Computed values

## Ge substituting for Ti in amorphous TiB2, avg. over sites
PBEsol on r2SCAN geometries results
remark: not checked against measurements; a learned potential made the glass; some hops end in hardly any well; other atoms move most in some hops; some hops differ from the host atom's; sites were chosen for an easy hop of the host's atom
ΔQ relative to Ti self-diffusion (ΔE_m − E_b, vacancy mechanism, E_b > 0 for attraction): -1.01 eV

## Sb substituting for Ti in amorphous Ti42Si8N50, avg. over sites
r2SCAN results
remark: not checked against measurements; a learned potential made the glass; some hops differ from the host atom's; other atoms move most in some hops; sites were chosen for an easy hop of the host's atom
ΔQ relative to Ti self-diffusion (ΔE_m − E_b, vacancy mechanism, E_b > 0 for attraction): -0.58 eV